Calculated properties

At the RPBE level, a sheet of Cr3Se4 shows a net spin moment of 1.4 μB/atom.
At the GW (G₀W₀@PBE) level, LiCaP (P-62m) (+2% biaxial strain in the (0001) plane) shows a calculated minimum direct band gap of 2.556 eV.
At the SCAN level, PtPdCl8 (Imm2) shows an electronic DOS in a window of about ±0.2 eV centered on the Fermi energy of 0.476 states/eV per atom.
According to optB86b-vdW, TaCoCuAl (Pmm2) has a volume of 14 A^3/atom.
At the DFT-PBEsol level, Rb4Ca3CdCl12 (Im-3m) (+1.5% uniaxial strain along [001], other dimensions held) shows a calculated energy band gap of 4.4 eV.
At the DFT-PBEsol level, SnGeO4 (Cmmm) (+1% biaxial strain in the (001) plane) shows a calculated minimum direct band gap of 0.873 eV.
According to DFT (LDA), Co3NiSi8 (Cmmm) (-0.5% biaxial strain in the (001) plane) has an electronic DOS in a window of about ±0.4 eV centered on the Fermi energy of 0.263 states/eV per atom, a total energy per atom referenced to zero strain of 0.724 meV/atom and a half-trace of the in-plane stress tensor (compression negative) of -1.670 GPa.
According to AM05, CuPt7 (Fm-3m) has an electronic DOS in a window of about ±0.2 eV centered on the Fermi energy of 1.163 states/eV per atom.
According to DFT (LDA), NbSiC2 (P3m1) (remark: doubtful: it includes the strain energy of another functional's geometry) has a ΔH_f of 0.1 eV/atom.
According to DFT-PBE, α-FeSi2 (remark: without LO-TO splitting) has a highest optical phonon frequency at Γ of 541 cm⁻¹.
According to DFT-PBEsol, Ni4TiSiO8 (F-43m) has a m_e* of 1.74 mₑ.
According to SevenNet-l3i5 (machine-learned potential), LiNa2CuSe2 (P-6m2) (+0.5% biaxial strain in the (0001) plane) has a total energy per atom referenced to zero strain of 0.362 meV/atom and a half-trace of the in-plane stress tensor (compression negative) of 0.564 GPa.
At the DFT-PBEsol level, Al2NP (P3m1) (+1% biaxial strain in the (0001) plane) shows a total energy per atom referenced to zero strain of 2.107 meV/atom and a half-trace of the in-plane stress tensor (compression negative) of 2.267 GPa.
According to PBE+D3, 2H-AlP (on the lattice of GaP) has a m_e* of 0.33 mₑ.
According to DFT (LDA), CuPt-ordered Ga2AsSb (R3m) (-1% uniaxial strain along [1-100]) has a calculated energy band gap of 0.0 eV. When unstrained GaAs0.5Sb0.5 (alloy, F-43m) is measured, the band gap is 0.81 eV.
At the revPBE level, Nb3W3PtAl (R3) shows an electronic DOS in a window of about ±0.2 eV centered on the Fermi energy of 1.246 states/eV per atom.